Simulation summary

An isolated sheet of orthorhombic CdSn2S3 in Imm2 (1 ML) was studied in PET-MAD-S 1.6 (machine-learned potential) (remark: doubtful: it includes the strain energy of another functional's geometry), where its E_form equals -0.51 eV atom⁻¹.
The (0001) surface of rhombohedral NbNi3 in R-3m (19.2-Å-thick slab) was studied in HSE (remark: doubtful: it includes the strain energy of another functional's geometry), where its γ_surf equals 2.29 J/m².
The (10-10) surface of trigonal HgBi2 in P-3m1 (15.6-Å-thick slab) was studied in HISS+SOC (remark: doubtful: it includes the strain energy of another functional's geometry), where its γ_surf equals 0.30 J/m².
A neutral Rh vacancy in RhAg7 in Fm-3m (32-atom cell, Ag-rich) was studied in SevenNet-l3i5 (machine-learned potential), where its ΔEf equals 1.02 eV.
Within r2SCAN+D3(BJ), bismuth on the tellurium site (Bi_Te) in 1T-TiTe2 in P-3m1 (1 in every 18 substituted) is found to have a substitutional energy of 1.33 eV.
Within r²SCAN, Zr substituting for Au in A15 Ta3Au in Pm-3n (1 in 8) is found to have a density of states within about 0.4 eV of the Fermi energy of 0.995 states/eV per atom.
hexagonal SrCu3Si2 in P6_3/mmc was studied in GGA-PBEsol, where its elastic constant C33 equals 132.3 GPa, its elastic constant C44 equals 44.19 GPa, its Poisson's ratio (Voigt–Reuss–Hill average) equals 0.307, its longitudinal wave speed cL in a polycrystal equals 5.057 km s⁻¹, its speed of sound (shear waves, polycrystal) equals 2.670 km s⁻¹ and its Debye temperature from elastic constants equals 349.3 K.
Within MS-PBEl, tetragonal VW4Si3 in I4/mcm (remark: doubtful: it includes the strain energy of another functional's geometry) is found to have an E_form of -0.25 eV atom⁻¹.